compound, case, method, remark, ¹⁷O quadrupole coupling constant (C_Q) [MHz]
"amorphous mixed oxide of indium, gallium and zinc in the atomic proportions 2:1:3", "O atom (bonded to 2 In, 1 Ga and 1 Zn at 1.88 to 2.40 Å), defect-free quenched configuration #7", HSE06 on r2SCAN geometries, "such values missed their lab check; a learned potential made the glass; the sign means little, as η is near 1", 3.65